Calculated properties

Ge, Y$_\text{Ge}$, experimental lattice constants, q = +1 by r2SCAN meta-GGA (remark: such values missed their lab check; one k-point can split like atoms by about 0.3 eV) => Ge 2p core-electron binding energy shift ΔCEBE referenced to defect-free bulk (initial-state model, mean of 3 atoms at a distance of 4.5 Å from the defect centre) 0.13 eV
α-quartz GeO2 (P3121), F on O's site, charge +1 by r2SCAN meta-GGA (remark: such values missed their lab check) => germanium 2p initial-state core-level shift (CLS) in binding energy with respect to the pristine crystal, for the one atom with the lower value among 2 inequivalent types 1.9 Å from the center of the defect 1.54 eV, Ge 2p BE shift vs. defect-free bulk in the initial-state approximation (single atom 1.9 Å from the defect centre, higher-valued of 2 environments at this distance) 1.60 eV, defect-induced change in the 1s binding energy of one oxygen atom 2.7 Å from the center of the defect (initial-state model, relative to the perfect crystal) 1.08 eV, mean O 1s BE shift vs. defect-free bulk in the initial-state approximation (3 atoms 2.8 Å from the defect centre, lower-valued of 2 groups at this distance) 1.07 eV, O 1s BE shift vs. defect-free bulk in the initial-state approximation (single atom 2.8 Å from the defect centre, higher-valued of 2 environments at this distance) 1.15 eV, defect-induced change in the 1s binding energy of one oxygen atom 2.9 Å from the center of the defect (initial-state model, relative to the perfect crystal) 0.99 eV
zinc-blende Si$_{0.5}$Ge$_{0.5}$, H$_\text{i}$–O$_\text{i}$ complex, ordered alloy, q = +1 by r2SCAN meta-GGA (remark: such values missed their lab check; one k-point can split like atoms by about 0.3 eV) => defect-induced change in the 2p binding energy of one germanium atom 2.1 Å from the center of the defect (initial-state model, relative to the perfect crystal) 0.93 eV, defect-induced change in the 2p binding energy of one germanium atom 2.7 Å from the center of the defect (initial-state model, relative to the perfect crystal) 0.18 eV, defect-induced change in the 2p binding energy of one germanium atom 3.1 Å from the center of the defect (initial-state model, relative to the perfect crystal) 0.44 eV, defect-induced change in the 2p binding energy of one germanium atom 3.4 Å from the center of the defect (initial-state model, relative to the perfect crystal) 0.16 eV, defect-induced change in the 2p binding energy of one germanium atom 3.6 Å from the center of the defect (initial-state model, relative to the perfect crystal) 0.35 eV, germanium 2p initial-state core-level shift (CLS) in binding energy with respect to the pristine crystal, for the one atom with the lower value among 2 inequivalent types 3.8 Å from the center of the defect 0.26 eV